rhombohedral BiNiO₃ (R3c) | DFT-PBEsol | mean atomic volume 11 A^3/atom
rhombohedral MnPtNi₂ (R3̄m) | DFT (LDA) (remark: not the ground state) | N(E) within ~0.2 eV of E_F 1.613 states/eV per atom | mean Fermi speed 2.428 10⁵ m/s | spin polarisation in the vicinity of the Fermi level 10.96 % | maximum atom-resolved spin moment 1.694 Bohr magnetons
trigonal Pb₂Si₃C₄Ge (P3m1), +0.75% equibiaxial strain in (0001) | r²SCAN+rVV10 | N(E) within ~0.2 eV of E_F 0.150 states/eV per atom
MgInAlO4 (R3m), -1% uniaxial strain along [1-100] | DFT-HSE06 | calculated band gap E_g 4.3 eV
monoclinic Y₂C₂N₄O (C2/c), +0.5% equibiaxial strain in (001) | MACE-MPA-0 (machine-learned potential) | total energy per atom referenced to zero strain 0.420 meV per atom | mean biaxial stress (tension positive) 1.051 GPa
chalcopyrite CdSnSb₂ | PET-OMat-S (machine-learned potential) | E_f 0.0 eV/atom
orthorhombic Ag₂SO₄ (Fddd), -3% (100) biaxial strain, out-of-plane dimension fixed | mBJ | average electron effective mass 0.55 m₀
B1 InN | r²SCAN+SOC | G_VRH 111.2 GPa | E_Hill 279.3 GPa | elastic tensor component C11 300.5 GPa | elastic tensor component C12 135.0 GPa | elastic tensor component C44 135.6 GPa